BaNi2Ga2 in I4/mmm, tetragonal by DFT-PBEsol → lowest q = 0 optical phonon frequency ν_opt (minus sign if imaginary) 105.5 cm^-1, basal-plane resistivity due to electron-phonon scattering at 300 K 19.78 μΩ-cm, c-axis resistivity due to electron-phonon scattering at 300 K 47.38 μΩ-cm, dimensionless electron–phonon coupling λel-ph 0.555, electron mean free path (EMFP) at 300 K 4.434 nm
Ga2Al3As5 in Cm, -1.6% uniaxial strain along [100] by DFT-HSE06 → lowest q = 0 optical phonon frequency ν_opt (minus sign if imaginary) 75.45 cm^-1
BaScGeF in P4/nmm, tetragonal, biaxial ε∥ = +1%, (110) plane by DFT-PBEsol → lowest q = 0 optical phonon frequency ν_opt (minus sign if imaginary) 50.11 cm^-1
ZrPtCuAl in F-43m, cubic by DFT-PBEsol → lowest q = 0 optical phonon frequency ν_opt (minus sign if imaginary) 88.78 cm^-1